an N vacancy near the interface of Si3N4 on the polar faces of GaN, 5.3 Å into the amorphous Si3N4 from interface 2, the N face, (000-1), of GaN against Si3N4, at a site bonded to 3 Si | HISS (remark: one site in one model; includes a wider rearrangement of the stack; the defect moves or rebonds away from this site; not converged with the cell's size; the same calculation in HSE06 missed its lab check) | energy of the +3/+1 transition level relative to the valence-band edge of GaN: 1.89 eV
Ga DB backed by three N atoms near the GaN(1-100)/SiO2 interface, depth in GaN = 0.6 Å, relative to interface 1 | TASK (remark: one site in one model; the same calculation in HSE06 failed its lab check on Si and SiC) | energy of the +1/0 transition level relative to the valence-band edge of GaN: 2.35 eV
an N vacancy near the interface of Al2O3 on GaN(0001), 3.5 Å into the GaN from interface 2, the N face, (000-1), of GaN against Al2O3, at a site bonded to 4 Ga | r²SCAN (remark: one site in one model; a metastable level in HSE06; not converged with the cell's size; the same calculation in HSE06 missed its lab check) | energy of the +3/+2 transition level relative to the valence-band edge of GaN: 0.13 eV
an N vacancy with added H near the interface of pseudomorphic Al0.25Ga0.75N on GaN(0001), 1.6 Å into the GaN from interface 1, the Ga face, (0001), of GaN against Al0.25Ga0.75N | HISS (remark: one site in one model; the passivant doesn't stay bonded at the defect; the same calculation in HSE06 missed its lab check) | energy of the +2/0 transition level relative to the valence-band edge of GaN: 2.76 eV